Computed values

* densified glassy SiO2, one Kr atom, at one cell's bottleneck, in a ring of 7 Si and 7 O atoms, centred 1.91 Å from the nearest atom of the undisturbed glass, closest contact Kr to O 2.63 Å: rev-vdW-DF2 on r2SCAN+rVV10 geometries (remark: not checked against measurements; the glass is a bond-switching model) permeation barrier (highest point on the lowest-barrier path through the glass, relative to the free gas) 3.02 eV, activation energy for diffusion, from the most stable site to the top of the easiest path through the glass 2.62 eV
* splitting of chemisorbed MoO2Cl2 into adsorbed MoOCl2 and an oxygen adatom on Si-terminated Mo3Si(110): r2SCAN+rVV10//rev-vdW-DF2 (remark: this method puts whole depositions too far uphill) ΔE_rxn (species adsorbed separately) 0.09 eV
* clean molybdenum (110) surface, HfCl4 adsorbed on a full inhibitor layer of bis(dimethylamino)dimethylsilane (bound by SiMe2(NMe2)2 → SiC6H17N2* + ½ H2; 2.0 per nm²), 1.54 nm² cell: rev-vdW-DF2//r2SCAN+rVV10 (remark: not checked against measurements; it binds more strongly between the inhibitors) adsorption energy of the intact molecule, negative when bound -0.45 eV
* α-Ga2O3 (space group R-3c), C on O's site: HSE06 hybrid DFT nearest-neighbour distance d_NN of C (neighbour: Ga), charge -2 1.89 Å, distance of the C atom from the lattice site, charge -2 0.05 Å
* two H trapped at one O vacancy in amorphous In–Ga–Zn–O with an In:Ga:Zn cation ratio of 3:1:2, mean over sites: DD-PBE0 (remark: a learned potential made the glass; not checked against measurements) ΔE_r per H, empty vacancy (charge 0) + H2(g) → filled vacancy (charge 0), Fermi level at the conduction-band minimum, negative = exothermic 0.32 eV, ΔE_r per H, empty vacancy (charge +2) + H2(g) → filled vacancy (charge 0), Fermi level at the conduction-band minimum, negative = exothermic -0.01 eV
* gaseous HfH(NMe2), name: (dimethylamido)hydridohafnium: ωB97M-V//ωB97X-D3(BJ) (remark: not checked against measurements; the spin-orbit correction may lower a closed shell slightly too much) IP_vert 6.57 eV, adiabatic ionization energy (AIE) 6.34 eV, electron affinity at the fixed neutral geometry 0.04 eV, adiabatic electron affinity E_ea 0.14 eV
* gas-phase ion-pair formation e⁻ + Cu(NH2)(acac) → Cu(NH2)⁺ + acac⁻ + e⁻, acac: acetylacetonato: ωB97M-V//ωB97X-D3(BJ) (remark: not checked against measurements) minimum energy thermochemically required for the reaction at 0 K 8.35 eV
* aqueous Si-O scission with F⁻ as the etching species (Si(OH)3-OSiH3 cluster for SiO2), 1 further explicit water, etchant at 1 mol/L, associative path: DLPNO-CCSD(T)/CBS//B3LYP-D4 plus ωB97M-V/SMD solvation (remark: this method missed its lab check; with so few waters the separated reactants lie too high, so the etchant seems too reactive) Gibbs free energy of the reactant complex relative to the separated reactants at 25 °C -16.3 kJ/mol, G_rel of the 1st TS (forming Si–F bond, 25 °C, zero at separated reactants) 5.4 kJ/mol, Gibbs free energy of the intermediate (adduct) relative to the separated reactants at 25 °C -20.9 kJ/mol, Gibbs free energy change ΔG on going from the separated reactants to the second TS (Si–O scission) at 25 °C 18.8 kJ/mol, G(product complex) − G(separated reactants) at 25 °C -1.8 kJ/mol
* NH3 adsorbed on GaAs(100)-(2×2), ending in As-S pairs, coverage 0.78 per nm², intact: r2SCAN+rVV10 (remark: not checked against measurements) binding energy to the surface (negative if bound) -0.53 eV
* Al(CH3) adsorbed at the Al-terminated γ-TiAl(110) surface: r2SCAN+rVV10//rev-vdW-DF2 (remark: the same calculation in rev-vdW-DF2 missed its lab check; the slab's lower magnetic state isn't used) formation energy w.r.t. Al(s) + CH4(g) + H2(g) -0.33 eV
* Y-doped wurtzite Al0.75Sc0.25N with Y on 8.33% of cation sites, (0001) film at -1% biaxial strain, one quasi-random Al32Sc12Y4N48 cell: r2SCAN+rVV10 theoretical density 3.611 g/cc, effective polar phonon frequency perpendicular to c 602 1/cm, effective polar phonon frequency along the c axis 493 1/cm
* (0001) face of beta-Si3N4 carrying 6.0 NH2 sites and 6.0 NH sites per nm², band of the bend of NH bonded to two Si (the lower in wavenumber of 2 such; one mode per cell) at the reacting site after the step N-H* + SiH2I2 → N-SiH2I* + HI, 1.5 nm² cell: DFT (PBEsol) (remark: not checked against measurements; the product may have lower forms) integrated IR absorption intensity per cell, polarised along the surface normal 14 km/mol
* second activated complex formed as HF splits the indium–oxygen bond of In(OH)F(H2O)-OIn(OH)2(H2O) (a cluster mimicking In2O3) in aqueous solution, 3 further explicit waters, etchant at 1 mol/L, a path on which the metal first binds the new group; at this point: In-O breaks: ωB97M-V/SMD//B3LYP-D4 In-O Wiberg bond order (bond to the leaving group) 0.07, IAO atomic charge at the In centre 1.66 e, IAO charge on the leaving O -0.91 e
* a-InGaZnO (In:Ga:Zn = 2:1:1), O atom (bonded to 1 In, 1 Ga and 1 Zn; to 2 In, 1 Ga and 1 Zn without the defect; 3.20 Å from the defect) at an O vacancy (charge 0; the missing O was bonded to 3 In and 1 Zn; nearest metals In at 1.8 Å, In at 2.0 Å, Zn at 2.1 Å, In at 2.6 Å and Ga at 3.3 Å): r2SCAN meta-GGA (remark: such values missed their lab check; a learned potential made the glass) ¹⁷O C_Q -3.39 MHz, EFG asymmetry parameter η 0.17
* zinc-blende SiGe, zinc at an interstitial site, an ordered alloy, net spin 0 μB at charge +2 and 1 μB at charge +1: HISS offset ΔQ of the potential energy curve minima for charge states +2 and +1 0.40 amu^½ Å, largest shift in atomic position between the relaxed +2 and +1 charge states 0.01 Å
* gaseous SiMe(OSiH3)⁻, doublet, anion of: methyl(siloxo)silicon: ωB97X-D3(BJ) Hirshfeld partial charge on the central silicon atom -0.27 e, net Hirshfeld charge on the Me ligand -0.28 e, Hirshfeld charge on the siloxo ligand -0.45 e, Hirshfeld spin population on the central Si atom 0.79, CH3 spin population (Hirshfeld) 0.10, Hirshfeld spin population on the siloxo ligand 0.12
* the aqueous cleavage of the Si-O bond of SiF3-OSi(OH)F2 (a cluster model of SiO2) by HF with H3O⁺, 3 further explicit waters, etchant at 1 mol/L, its parts already together, associative path: r2SCAN-D4/SMD//B3LYP-D4 (remark: this method missed its lab check) G(product complex) − G(separated reactants) at 25 °C 31.3 kJ/mol
* Ru_i in amorphous Ga2O3, charge +3, Fermi level at mid-gap, mean over cells' lowest sites: PBEsol on r2SCAN geometries (remark: not checked against measurements; a learned potential made the glass) solution energy relative to bulk Ru 0.28 eV, solution energy relative to a free ruthenium atom -7.49 eV
* single aluminum solute atom on a substitutional site 0.7 Å below the (10-10) surface of ruthenium: rev-vdW-DF2 signed vertical distance of Al above the clean slab's top atoms -0.52 Å, distance of Al from the ideal lattice position 0.17 Å, distance from the aluminum atom to its nearest ruthenium neighbor 2.63 Å, Al Bader charge 1.63 e, maximum host-atom displacement 0.05 Å
* indium zinc oxide (amorphous, 1 In per 5 Zn), O atom (bonded to 1 In and 3 Zn; 3.55 Å from the defect) at interstitial H (charge +1; as a hydroxyl; nearest metals Zn at 2.4 Å, Zn at 2.4 Å, Zn at 2.6 Å, Zn at 2.7 Å and Zn at 2.7 Å): r2SCAN meta-GGA (remark: not checked against measurements; a learned potential made the glass; without the cell's charged background, about 0.2 eV higher per unit of positive charge; with the core hole its sign may differ) initial-state O 1s core-level shift (CLS) from the mean O binding energy in the defect-free film -0.33 eV, O 1s binding energy shift without final-state effects, relative to the same atom in the absence of the defect 0.28 eV
* monoclinic (P21/c) ZrO2 with In on 3.12% of the cation sites and Ta on 3.12% of the cation sites, stress-free, one quasi-random Zr30InTaO64 cell: DFT (PBEsol) (remark: not checked against measurements) relative energy with respect to the ferroelectric Pca2_1 phase -49.9 meV per formula unit
* the gas-phase dissociation NMe3 → CH2NMe2 + H, parent molecule: trimethylamine: B2GP-PLYP-D3(BJ)//ωB97X-D3(BJ) (remark: not checked against measurements) D_0 3.79 eV
* the reaction COH* → CO* + H* on Ni/Si-terminated NiSi(111): optB88-vdW//rev-vdW-DF2 (remark: the same calculation in rev-vdW-DF2 missed its lab check) forward barrier E_a,fwd, referenced to the adsorbed reactant 0.49 eV
* aminated monoclinic HfO2(001) (bridging NH2: 3.8 nm⁻², bridging OH: 3.8 nm⁻²), surface O atom (bonded to 2 Hf, and to Mo of the adsorbate; 0.4 Å below the adsorbate-free surface's top heavy atom) beside the adsorbed product of the step N-H* + MoO2Cl2 → N-MoO2Cl* + HCl, coverage 0.95 per nm²: HSE06 ΔSCF on r2SCAN+rVV10 geometries (remark: its lab check passed, but had no case like this; the surface is metastable, as it has a lower form; the product may have lower forms) O 1s BE (vs. E_vac of the adsorbate-free surface, one-point calibration to experiment) 535.06 eV, O 1s chemical shift referenced to the substrate's own O 1s line 0.37 eV
* free pair of neutral magnesium and chlorine atoms, lowest electronic state found, positive if the Cl end is positive: scalar-relativistic r2SCAN dipole moment at R = 1.5 Å -0.63 D, dipole moment at R = 1.6 Å -0.90 D, dipole moment at R = 1.8 Å -1.57 D, dipole moment at R = 2 Å -2.41 D
* monoclinic ZrO2 (space group P21/c), Rh on Zr's site, net spin 0 μB at charge -1 and 1 μB at charge -2: HSE06 hybrid DFT (remark: one charge is never the lowest (negative U)) offset ΔQ of the potential energy curve minima for charge states -1 and -2 2.55 amu^½ Å, largest shift in atomic position between the relaxed -1 and -2 charge states 0.31 Å
* nitrogen vacancy (V_N) in the vicinity of the Al2O3/GaN(0001) interface, 1.5 Å into the GaN from interface 1, the Ga face, (0001), of GaN against Al2O3, at a site bonded to 4 Ga: TASK (remark: one site in one model; the defect moves or rebonds away from this site; includes a wider rearrangement of the stack; not converged with the cell's size; the same calculation in HSE06 missed its lab check) defect effective U parameter centered on charge state +2 -0.82 eV
* H3O⁺-assisted hydrolysis of the Ge–N bond of Ge(OH)3-NH2 (a model cluster for the oxidized germanium nitride surface) in water, 3 further explicit waters, etchant at 1 mol/L, associative path: LC-ωPBE-D3(BJ)/SMD//B3LYP-D4 (remark: this method missed its lab check) Gibbs free energy of the reactant complex relative to the separated reactants at 25 °C -6.9 kJ/mol, G_rel of the 1st TS (forming Ge–O bond, 25 °C, zero at separated reactants) 4.5 kJ/mol, relative free energy ΔG of the adduct IM1 at 25 °C (separated reactants taken as zero) -20.3 kJ/mol, relative Gibbs energy of the adduct INT2 (25 °C, separated reactants as zero) -0.8 kJ/mol, Gibbs free energy of TS3 (Ge-N bond cleavage) relative to the separated reactants at 25 °C 26.8 kJ/mol, G(product complex) − G(separated reactants) at 25 °C -43.9 kJ/mol
* ZrCl4 adsorbed on bare α-Al2O3(0001), coverage 0.73 per nm², intact: HSE06-D3//r2SCAN+rVV10 (remark: not checked against measurements) binding energy to the surface (negative if bound) -4.66 eV
* Si(111), with one CH3 on each top Si atom, recoil ejection of CH3 from the surface, kick along the outward normal to the group CH3 as a whole, which has 1 C-Si bond to the surface and whose C lies 0.40 Å below the highest atom, 1.15 nm² cell at 0 K, one trajectory after a recoil of 3.687 eV: r2SCAN molecular dynamics potential energy change at 8.21 fs 1.02 eV, potential energy change at 18.71 fs 2.14 eV, potential energy change at 32.21 fs 2.81 eV, potential energy change at 51.71 fs 3.23 eV, potential energy change at 77.21 fs 3.33 eV
* gas-phase reaction Ni(CO)3(py) → Ni(CO)2(py) + CO, py: pyridine: ωB97M(2)//PBE0-D3(BJ) (remark: this method missed its lab check) BDE_298 135.9 kJ/mol
* the gas-phase reaction SnH3Ph → SnH3 + Ph: PBE0-D3(BJ) (remark: not checked against measurements) BDE_298 312.3 kJ/mol, reaction entropy ΔS_r (298 K, 1 bar) 149 J/(mol K)